Simulation summary

isolated Cu adatom at an Ge-alloyed A-type step edge on Cu(111) (Ge in alternate edge sites) by transition-state theory on RPBE with r2SCAN+rVV10's prefactor (remark: the same calculation in r2SCAN+rVV10 missed its lab check on barriers; the added element's arrangement is assumed) -> rate per path of descending the step by a hop (25 °C) 4.4e+07 s⁻¹, rate per path of descending the step by a hop (100 °C) 3.8e+08 s⁻¹, rate per path of descending the step by a hop (250 °C) 4.5e+09 s⁻¹, rate per path of descending the step by a hop (400 °C) 1.8e+10 s⁻¹